{"compound": "Pnna BiTaO4(100) on Pna21 MgSiN2(120), fit 2", "method": "r2SCAN+rVV10 with HSE06 band edges", "valence offset (film less substrate) [eV]": -0.611, "conduction offset (film less substrate) [eV]": -1.99}